At the PBEsol level, the (10-10) surface of hexagonal-diamond Ge (6.9 Å film, hydrogen-capped) shows a surface energy referenced to the bulk and molecular H2 of 0.324 J/m².
At the PBE level, the (10-11) surface of lonsdaleite (C) in P63/mmc (6.8 Å film, hydrogen-capped) shows a surface energy referenced to the bulk and molecular H2 of -0.952 J/m².
At the r2SCAN+rVV10 level, the (11-20) surface of SnSi2 in P3m1 (6.2 Å film, hydrogen-capped) shows a surface energy referenced to the bulk and molecular H2 of 0.259 J/m².
According to r2SCAN, the (11-20) surface of SnSi5 in P3m1 (8.0 Å film, hydrogen-capped) has a surface energy referenced to the bulk and molecular H2 of 0.070 J/m².
At the r2SCAN level, the (001) surface of diamond cubic Si in Fd-3m (5.4 Å film, hydrogen-capped) (remark: doubtful: it includes the strain energy of another functional's geometry) shows a surface energy referenced to the bulk and molecular H2 of 0.521 J/m².
According to PBE+D3(BJ), the (110) surface of 3C-SiC in F-43m (13.9 Å film, hydrogen-capped) (remark: doubtful: it includes the strain energy of another functional's geometry) has a surface energy referenced to the bulk and molecular H2 of 0.195 J/m².
According to PBE, the (100) surface of SiGe in Pmma (9.8 Å film, hydrogen-capped) (remark: doubtful: it includes the strain energy of another functional's geometry) has a surface energy referenced to the bulk and molecular H2 of 0.190 J/m².
At the PBE level, the (110) surface of SnGe in F-43m (4.4 Å film, hydrogen-capped) shows a surface energy referenced to the bulk and molecular H2 of 0.387 J/m².
At the LDA level, the (0001) surface of lonsdaleite-type Sn (3.8 Å film, hydrogen-capped) shows a surface energy referenced to the bulk and molecular H2 of 0.319 J/m².
At the r2SCAN level, the (001) surface of GeSi3 in C2/m (20.0 Å film, hydrogen-capped) (remark: doubtful: it includes the strain energy of another functional's geometry) shows a surface energy referenced to the bulk and molecular H2 of 0.514 J/m².
According to optB86b-vdW, the (100) surface of SnSi2Ge3 in I-4m2 (4.0 Å film, hydrogen-capped) (remark: doubtful: it includes the strain energy of another functional's geometry) has a surface energy referenced to the bulk and molecular H2 of 0.437 J/m².
According to PBE+D3, the (11-20) surface of SnGe3 in R3m (8.3 Å film, hydrogen-capped) (remark: doubtful: it includes the strain energy of another functional's geometry) has a surface energy referenced to the bulk and molecular H2 of 0.462 J/m².